In3Al2Sb2As3 (space group No. 160) by DFT-HSE06 => computed smallest direct gap 0.228 eV
GaAl3N3P (space group No. 8) by DFT-PBEsol (remark: without LO-TO splitting) => highest zone-center phonon frequency 638 cm-1